zinc-blende cadmium(II) telluride, strontium incorporated on the cadmium sublattice / DD-RSH-CAM / nearest-neighbor Sr-Te distance (charge state 0) 3.06 Å / Sr off-site displacement, q = 0 0.09 Å